compound	symmetry	case	method	remark	result
Tl₂AgSb	Amm2, orthorhombic	at 0.5 GPa	DFT-HSE06	-	density of states within about 0.2 eV of the Fermi level 0.245 states/eV per atom; mean Fermi velocity 9.057 10⁵ m/s
Nb₂CSe₂	R3̄m, rhombohedral	+2% biaxial strain in the (0001) plane	optB88-vdW	doubtful: the average over energy may be far from the value at the Fermi level itself, and can even change the other way	density of states within about 0.2 eV of the Fermi level 0.260 states/eV per atom
V₆NO	R3̄, rhombohedral	-	DFT-HSE06	-	density of states within about 0.2 eV of the Fermi level 0.511 states/eV per atom
RuGa	Immm, orthorhombic	-	DFT-r2SCAN	-	density of states within about 0.2 eV of the Fermi level 0.683 states/eV per atom; mean Fermi velocity 4.587 10⁵ m/s
Ti₂CoPt₂CuAl₂	P4̄m2, tetragonal	-	DFT-PBEsol	not the ground state	density of states within about 0.2 eV of the Fermi level 0.550 states/eV per atom; spin polarisation near the Fermi level -14.54 %; largest spin moment on one atom 1.377 μB
Cu2MoCl6	R3	-	rev-vdW-DF2	-	density of states within about 0.2 eV of the Fermi level 0.536 states/eV per atom; spin polarisation near the Fermi level 100 %; largest spin moment on one atom 1.727 μB
Hf₅Cd₄Al	P4/mmm, tetragonal	+1% biaxial strain in the (001) plane	DFT-HSE06	-	density of states within about 0.2 eV of the Fermi level 0.725 states/eV per atom; mean in-plane stress, positive in tension 0.582 GPa
TiIrRhAl	I4̄m2, tetragonal	-	r2SCAN+SOC	-	density of states within about 0.2 eV of the Fermi level 0.259 states/eV per atom; mean Fermi velocity 6.347 10⁵ m/s
Ba₂UCoO₆	Fm3̄m, cubic	-	DFT-PBEsol	doubtful	density of states within about 0.2 eV of the Fermi level 0.557 states/eV per atom; spin polarisation near the Fermi level -97.44 %
dimanganese boride (Mn₂B)	I4/mcm, tetragonal	+3% uniaxial strain along [100]	DFT (LDA)	-	density of states within about 0.2 eV of the Fermi level 0.803 states/eV per atom
Hf3Zr3GeSi2	P-62m	+1% biaxial strain in the (11-20) plane	DFT-HSE06	-	density of states within about 0.2 eV of the Fermi level 0.368 states/eV per atom; energy relative to the unstrained cell 3.208 meV/atom; mean in-plane stress, positive in tension 2.495 GPa
TaW₇	P4/mmm, tetragonal	-1% biaxial strain in the (100) plane	N12	-	density of states within about 0.2 eV of the Fermi level 0.357 states/eV per atom; energy relative to the unstrained cell 5.805 meV/atom; mean in-plane stress, positive in tension -5.435 GPa
La₂AlSi	Amm2, orthorhombic	-1.5% biaxial strain in the (010) plane	DFT-r2SCAN	-	density of states within about 0.2 eV of the Fermi level 0.681 states/eV per atom; energy relative to the unstrained cell 4.083 meV/atom; mean in-plane stress, positive in tension -1.609 GPa
PtLi8	I4/mmm	-	SOGGA11	-	density of states within about 0.2 eV of the Fermi level 0.422 states/eV per atom
W2GaC	P63/mmc	-	DFT-HSE06	-	density of states within about 0.2 eV of the Fermi level 0.412 states/eV per atom; shear modulus (Hill average) 108.0 GPa; Young's modulus (Hill average) 280.3 GPa; elastic constant C11 347.7 GPa; elastic constant C12 121.8 GPa; elastic constant C13 204.1 GPa
Co₂RhNi₂Al₅	Amm2, orthorhombic	+0.5% biaxial strain in the (010) plane	DFT-r2SCAN	-	density of states within about 0.2 eV of the Fermi level 0.507 states/eV per atom; energy relative to the unstrained cell 0.742 meV/atom; mean in-plane stress, positive in tension 1.971 GPa
MgHfNi₄	F4̄3m, cubic	-1.2% biaxial strain in the (001) plane	OFR2	-	density of states within about 0.2 eV of the Fermi level 0.678 states/eV per atom; energy relative to the unstrained cell 2.999 meV/atom; mean in-plane stress, positive in tension -3.128 GPa
Sc₃Co₂Al₄	P6̄, hexagonal	no spin	DFT-PBEsol	-	density of states within about 0.2 eV of the Fermi level 0.755 states/eV per atom; energy relative to the ferromagnetic start 12.53 meV per Co atom
WRuCo	P6₃/mmc, hexagonal	-	r2SCAN-L	-	density of states within about 0.2 eV of the Fermi level 0.598 states/eV per atom
V₅WRu₄	P4/mmm, tetragonal	-	MS1	-	density of states within about 0.2 eV of the Fermi level 1.183 states/eV per atom
Hf3S2Te4	P3m1	-	TM	-	density of states within about 0.2 eV of the Fermi level 0.178 states/eV per atom
NbPt	Pm-3m	-	DFT-r2SCAN	-	density of states within about 0.2 eV of the Fermi level 1.455 states/eV per atom; mean Fermi velocity 4.560 10⁵ m/s; energy relative to the Pmma structure 386.4 meV/atom
Mg₄Pt₃Al	P4/mmm, tetragonal	-	AM05	-	density of states within about 0.2 eV of the Fermi level 0.318 states/eV per atom
V6PdPt	Pm-3	-	SCAN	-	density of states within about 0.2 eV of the Fermi level 1.371 states/eV per atom